Calculated properties

Calculations on BiSnLa (Cmcm) with r²SCAN yield a magnetic moment of 0.0 μB/atom.
Calculations on the junction between Ga₀.₃₇₅In₀.₆₂₅As and In₀.₆₂₅Ga₀.₃₇₅As₀.₅P₀.₅ (substrate: In₀.₃₇₅Al₀.₆₂₅As(001)) with HSE06+SOC yield a CBM of In0.625Ga0.375As0.5P0.5 relative to Ga0.375In0.625As of 0.249 eV, a VBM of Ga0.375In0.625As relative to In0.625Ga0.375As0.5P0.5 of 0.286 eV, a computed band gap Eg of Ga0.375In0.625As of 0.557 eV and a computed band gap Eg of In₀.₆₂₅Ga₀.₃₇₅As₀.₅P₀.₅ of 1.09 eV.
With r2SCAN+rVV10 with HSE06 band edges, we obtain for Fm-3m Au(110) on I4mm Pb2ZrTiO6(100) [perovskite (110)], fit 2 (remark: this method failed a lab check: a barrier's change between two metals on one substrate) a Schottky barrier to the valence band of 2.06 eV.
With r2SCAN+rVV10, we obtain for hexagonal Ti (101̄0) deposited on orthorhombic SrCaGe (001), lattice match 3 a minimum distance across the interface d_min of 2.58 angstrom and an interfacial dipole of 1.40 eV.
Calculations on a Cu (001) coating on K2NiF4-type Sr₂TiO₄ (001) with r2SCAN+rVV10 (remark: this method failed a lab check: a work of adhesion's change between two substrates) yield a work of separation (WoS) of 1.05 J m⁻², an adhesion work (no more than twice the surface energy of the metal) of 1.05 J m⁻² and a θc of 119 °.
With r2SCAN+rVV10, we obtain for LaPtGe2 (Cmcm) (partner: Cu(111), face: (1 1 0)) a r2SCAN+rVV10 work of adhesion Wad with Cu(111) of 1.95 J m⁻², a r2SCAN+rVV10 wetting ratio with Cu(111) of 0.52 and an interface energy with Cu(111) (r2SCAN+rVV10) of 1.24 J m⁻².
With HSE06+SOC, we obtain for Hg0.5Cd0.5S/Cd0.375Mg0.625S0.9375Se0.0625 on Hg0.5Cd0.5S(001) a CBM of Cd₀.₃₇₅Mg₀.₆₂₅S₀.₉₃₇₅Se₀.₀₆₂₅ relative to Hg₀.₅Cd₀.₅S of 1.38 eV, a VBM of Hg₀.₅Cd₀.₅S relative to Cd₀.₃₇₅Mg₀.₆₂₅S₀.₉₃₇₅Se₀.₀₆₂₅ of 0.626 eV, a computed band gap Eg of Hg₀.₅Cd₀.₅S of 1.16 eV and a computed band gap Eg of Cd₀.₃₇₅Mg₀.₆₂₅S₀.₉₃₇₅Se₀.₀₆₂₅ of 3.16 eV.
With r2SCAN with hybrid band edges, we obtain for 4H-SiC covered by a-ErTaO₄ (remark: a learned potential made the glass; this method failed a lab check: barrier for electrons; 4f levels left out) a conduction band offset (ErTaO₄ relative to 4H-SiC) of 0.318 eV.
With r²SCAN, we obtain for a film of Cu on CdZnTe₂ (110) a γ_int of 0.972 J m⁻².
Calculations on a film of Ti₅Si₃ on Si (110), with interfacial In with r²SCAN yield a γ_int of 0.831 J m⁻².
With G₀W₀@r2SCAN (with r2SCAN's spin-orbit coupling added), we obtain for V₂Pb₃O₈ (R3̄m) a computed minimum direct band gap (G0W0+SOC) of 4.44 eV and a smallest vertical gap minus band gap by single-shot GW including spin-orbit effects of 0.18 eV.
Calculations on Fm-3m Cu(111) on Pmn21 Cu2MgSiSe4(010) with r2SCAN+rVV10 (remark: this method failed a lab check: work of separation) yield a work of interfacial separation of 1.14 J m⁻².
With r2SCAN+rVV10, we obtain for cubic RuAl (100) deposited on rhombohedral NaLuS₂ (101̄4), lattice match 2 a minimum distance across the interface d_min of 2.33 angstrom and an interfacial dipole of 0.848 eV.
With r2SCAN+rVV10 with HSE06 band edges, we obtain for orthorhombic ThS₂ (011)/cubic HfO₂ (110) a VBM of ThS₂ relative to HfO₂ of 2.67 eV and a CBM of ThS₂ relative to HfO₂ of -1.12 eV.
With r2SCAN+rVV10, we obtain for cubic AlP (111)A deposited on trigonal MgBr₂ (0001), lattice match 2 a work of interfacial separation of 0.274 J m⁻², a minimum distance across the interface d_min of 3.19 angstrom and an interfacial dipole of 0.731 eV.
Calculations on hexagonal GaS (0001)/tetragonal Ba₂OTe (001) with r2SCAN+rVV10 with HSE06 band edges yield a VBM of GaS relative to Ba₂OTe of -1.47 eV and a CBM of GaS relative to Ba₂OTe of -1.61 eV.
Calculations on trigonal TiTe₂ (0001) deposited on tetragonal La₂Pd₂O₅ (100) with r2SCAN+rVV10 yield a minimum distance across the interface d_min of 2.01 angstrom and an interfacial dipole of 1.60 eV.
Calculations on monoclinic CuAl (112̄) deposited on cubic HfO₂ (110) with r2SCAN+rVV10 yield a minimum distance across the interface d_min of 1.82 angstrom and an interfacial dipole of 2.23 eV.
Calculations on In0.8125Al0.1875As/InAs on In0.8125Al0.1875As(001) with HSE06+SOC yield a CBM of InAs relative to In₀.₈₁₂₅Al₀.₁₈₇₅As of -0.253 eV, a VBM of In₀.₈₁₂₅Al₀.₁₈₇₅As relative to InAs of -0.152 eV, a computed band gap Eg of In₀.₈₁₂₅Al₀.₁₈₇₅As of 0.717 eV and a computed band gap Eg of InAs of 0.313 eV.
Calculations on fcc Pt (111) deposited on orthorhombic Te₂SO₇ (110) with r2SCAN+rVV10 yield a minimum distance across the interface d_min of 2.06 angstrom and an interfacial dipole of -0.520 eV.
Calculations on cubic ScS (100) deposited on cubic AlAs (100) with r2SCAN+rVV10 yield a minimum distance across the interface d_min of 2.65 angstrom and an interfacial dipole of -1.68 eV.
With r2SCAN+rVV10 with HSE06 band edges, we obtain for a cubic ScPt₃ (100)/cubic RbF (100) Schottky contact, lattice match 2 (remark: this method failed a lab check: a barrier's change between two metals on one substrate) a Schottky barrier to the conduction band of 0.970 eV and a Schottky barrier to the valence band of 6.77 eV.
Calculations on cubic TiW (110) [bcc (110)] deposited on zinc-blende ZnTe (110) with r2SCAN+rVV10 (remark: this method failed a lab check: work of separation) yield a work of interfacial separation of 2.18 J m⁻².
With r2SCAN+rVV10 with HSE06 band edges, we obtain for tetragonal HgI₂ (001)/hexagonal CdS (112̄0) a VBM of HgI₂ relative to CdS of 0.247 eV and a CBM of HgI₂ relative to CdS of -0.176 eV.
Calculations on fcc Rh (110) deposited on orthorhombic Pd₃B (001) with r2SCAN+rVV10 yield a work of interfacial separation of 3.61 J m⁻², a minimum distance across the interface d_min of 2.10 angstrom and a contact potential of -0.485 eV.
Calculations on the MgCl₂/BiITe vdW heterojunction with r2SCAN+rVV10 yield an interface binding energy of 9.07 meV/Å^2, an interface spacing of 3.64 angstrom and an interfacial dipole of -0.0791 eV.
Calculations on zinc blende GaN with r2SCAN+rVV10 yield a magnetic moment of 0.0 μB/atom.
With r2SCAN+rVV10 with HSE06 band edges, we obtain for α-BiNbO₄ (010)/monoclinic YTaO₄ (001) a VBM of BiNbO₄ relative to YTaO₄ of 2.63 eV and a CBM of BiNbO₄ relative to YTaO₄ of 1.14 eV.
Calculations on orthorhombic ThSe₂ (101) deposited on monoclinic As₂Se₃ (010) with r2SCAN+rVV10 yield a work of interfacial separation of 0.290 J m⁻², a minimum distance across the interface d_min of 2.80 angstrom and an interfacial dipole of 0.171 eV.
With HSE06+SOC, we obtain for the junction between GaSb and Ga0.75In0.25Sb (substrate: Ga0.75In0.25Sb(001)) a CBM of Ga0.75In0.25Sb relative to GaSb of -0.0867 eV, a VBM of GaSb relative to Ga0.75In0.25Sb of 0.0467 eV, a computed band gap Eg of GaSb of 0.360 eV and a computed band gap Eg of Ga0.75In0.25Sb of 0.320 eV.
Calculations on trigonal Ta₂C (011̄1) deposited on tetragonal InPS₄ (100) with r2SCAN+rVV10 (remark: this method failed a lab check: work of separation) yield a work of interfacial separation of 2.57 J m⁻².
Calculations on bcc W (110) deposited on hexagonal Co (0001), lattice match 2 with r2SCAN+rVV10 yield a work of interfacial separation of 5.40 J m⁻², a minimum distance across the interface d_min of 2.53 angstrom and a contact potential of 0.00195 eV.